bare W(110) surface, reaction [C4H9S]* + Hf(NEtMe)4 → NEtMe* + [C4H9S]Hf(NEtMe)3 (Hf(NEtMe)4 = tetrakis(ethylmethylamido)hafnium) at a full inhibitor layer of butanethiol (bound by BuSH → C4H9S* + ½ H2; 6.1 per nm²), 1.48 nm² supercell, gas pressure 10 Pa / transition-state theory on rev-vdW-DF2//r2SCAN+rVV10 (remark: not checked against measurements; an inhibitor lifts off the surface, over an unknown barrier; from a constrained structure, not a true saddle; with estimated vibrations) / log10 of the rate constant from the adsorbed state in s⁻¹ at 250 °C: -83.0
amorphous SiO2 with 4.1 OH per nm², reaction [C7H5O2]* + Ru(EtCp)2 → EtCp* + [C7H5O2]Ru(EtCp) (Ru(EtCp)2 = bis(ethylcyclopentadienyl)ruthenium) at a full inhibitor layer of benzoic acid (bound by PhCOOH + OH* → C7H5O2* + H2O; 3.4 per nm²), 1.45 nm² cell, gas at 10 Pa / transition-state theory on HSE06-D3(BJ)//r2SCAN+rVV10 (remark: not checked against measurements; from a constrained structure, not a true saddle; one patch of a glass that a learned potential made; the slab has a lower form; with estimated vibrations) / log10 of the rate constant from the adsorbed state in s⁻¹ at 250 °C: -45.1 / base-10 logarithm of the reactive sticking coefficient, 250 °C: -56.3
amorphous HfO2 with 6.7 OH/nm², reaction O-H* + Hf(MeCp)2Me(OMe) → O-Hf(MeCp)2Me* + MeOH (Hf(MeCp)2Me(OMe) = methoxo(methyl)bis(methylcyclopentadienyl)hafnium) at a full inhibitor layer of ethanol (bound by EtOH + OH* → C2H5O* + H2O; 5.9 per nm²), less one molecule per cell,, 1.19 nm² supercell, gas pressure 10 Pa / transition-state theory on rev-vdW-DF2//r2SCAN+rVV10 (remark: not checked against measurements; a spectator ligand has slipped on or left its metal; one patch of a glass that a learned potential made; with estimated vibrations) / log10 of the rate constant from the adsorbed state in s⁻¹ at 250 °C: -17.2
bare Cu(111) surface, reaction [C4H9S]* + Ru(tmm)(CO)3 → [C4H9S]Ru(tmm)(CO)2* + CO (Ru(tmm)(CO)3 = tricarbonyl(trimethylenemethane)ruthenium) at a full inhibitor layer of butanethiol (bound by BuSH → C4H9S* + ½ H2; 6.1 per nm²), less one molecule per cell,, 1.48 nm² supercell, gas pressure 10 Pa / transition-state theory on optB88-vdW//r2SCAN+rVV10 (remark: not checked against measurements; a higher saddle may lie on the way; from a constrained structure, not a true saddle; with estimated vibrations) / log10 of the rate constant from the adsorbed state in s⁻¹ at 250 °C: -15.3 / base-10 logarithm of the reactive sticking coefficient, 250 °C: -26.6
Mo(110), with half a layer of O in threefold hollows (2×1), reaction Ru(tmm)(CO)3 → RuC6H6O2* + CO* (Ru(tmm)(CO)3 = tricarbonyl(trimethylenemethane)ruthenium) at a full inhibitor layer of (dimethylamino)trimethylsilane (bound by SiMe3(NMe2) → SiC3H9* + C2H6N*; 1.1 per nm²), less one molecule per cell,, 1.82 nm² cell, gas at 10 Pa / transition-state theory on rev-vdW-DF2//r2SCAN+rVV10 (remark: not checked against measurements; from a constrained structure, not a true saddle; with estimated vibrations) / log10 of the rate constant from the adsorbed state in s⁻¹ at 250 °C: 12.0
bare Ru(0001) surface, reaction Ru(tmm)(CO)3 → Ru(tmm)(CO)2* + CO* (Ru(tmm)(CO)3 = tricarbonyl(trimethylenemethane)ruthenium) at a full inhibitor layer of 1,3-diisopropylimidazol-2-ylidene (bound by IiPr → C9H15N2* + ½ H2; 1.9 per nm²), less one molecule per cell,, 1.57 nm² supercell, gas pressure 10 Pa / transition-state theory on optB88-vdW//r2SCAN+rVV10 (remark: not checked against measurements; a higher saddle may lie on the way; with estimated vibrations) / log10 of the rate constant from the adsorbed state in s⁻¹ at 250 °C: 12.5
amorphous MoO3 with 4.1 OH per nm² (a model of molybdenum's native oxide), carrying the product of O-H* + MoO2(acac)2 → O-MoO2(acac)* + Hacac, reaction MoO2(acac)* + H2 → MoHO(OH)(acac)*, 1.46 nm² cell, gas at 10 Pa / transition-state theory on HSE06-D3(BJ)//r2SCAN+rVV10 (remark: not checked against measurements; a structure isn't fully relaxed; one patch of a glass that a learned potential made; the precursor's own reaction is doubtful; with estimated vibrations) / log10 of the rate constant from the adsorbed state in s⁻¹ at 250 °C: -5.0
bare TiN(100), reaction [C11H19O2]* + Mo(CO)6 → [C11H19O2]Mo(CO)5* + CO at a full inhibitor layer of 2,2,6,6-tetramethyl-3,5-heptanedione (enol) (bound by Hthd → C11H19O2* + ½ H2; 1.7 per nm²), 1.78 nm² cell, gas at 10 Pa / transition-state theory on rev-vdW-DF2//r2SCAN+rVV10 (remark: not checked against measurements; from a constrained structure, not a true saddle; its electronic state is in doubt; with estimated vibrations) / log10 of the rate constant from the adsorbed state in s⁻¹ at 250 °C: -13.5